Calculated properties

Formula  Space group  System  Functional  Remark  Result
Na2 O7 Sb4  C2/c  vanadium-for-antimony substitution, site 8f at 0.21 0.43 0.28  HSE06  -  (+2/+1) charge transition level above the VBM 1.61 eV; (+2/+1) charge transition level below the CBM 2.43 eV; (+1/0) charge transition level above the VBM 2.15 eV; donor ionization energy (+1/0) 1.89 eV; acceptor ionization energy (0/-1) 3.17 eV; (0/-1) charge transition level below the CBM 0.87 eV
Br1 H1 K2 O1  P2₁/m  vacancy on the oxygen sublattice (V_O)  r2SCAN with HSE06 band edges  further charges may be stable  (+2/0) charge transition level above the VBM 1.65 eV; (+2/0) charge transition level below the CBM 3.53 eV
barium zinc tin sulfide (BaZnSnS₄)  Fdd2  aluminum-for-tin substitution (Al_Sn), site 16b at 0.07 0.38 0.29  HSE06  -  (+1/-1) charge transition level above the VBM 0.85 eV; (+1/-1) charge transition level below the CBM 2.57 eV
C  Fd-3m  complex formed by a nitrogen substitutional and an aluminum substitutional (N_C–Al_C)  HSE06  -  (+1/0) charge transition level above the VBM 0.03 eV; donor ionization energy (+1/0) 5.27 eV; acceptor ionization energy (0/-1) 4.70 eV; (0/-1) charge transition level below the CBM 0.61 eV; (-1/-2) charge transition level above the VBM 5.16 eV; (-1/-2) charge transition level below the CBM 0.15 eV
Ag2 Cd1 S3 Se1 Sn1  Cm  lithium-for-cadmium substitution (Li_Cd)  r2SCAN+rVV10 with HSE06 band edges  -  acceptor ionization energy (0/-1) 0.06 eV; (0/-1) charge transition level below the CBM 1.06 eV
potassium copper telluride (KCu₃Te₂)  C2/m  fluorine-for-tellurium substitution (F_Te), site 4i at 0.48 0 0.75  r2SCAN with HSE06 band edges  -  (+1/-1) charge transition level above the VBM 0.23 eV; (+1/-1) charge transition level below the CBM 1.13 eV
Sr3In2P4  Pnnm  P vacancy, site 4g at 0.24 0.57 0  HSE06  -  (+1/0) charge transition level above the VBM 0.94 eV; donor ionization energy (+1/0) 0.39 eV; acceptor ionization energy (0/-1) 1.10 eV; (0/-1) charge transition level below the CBM 0.23 eV
ordered Hg₀.₅Cd₀.₅S  Pmn2₁  hydrogen interstitial (Hᵢ)  DD-RSH-CAM  -  (+1/0) charge transition level above the VBM 1.60 eV; donor ionization energy (+1/0) 0.00 eV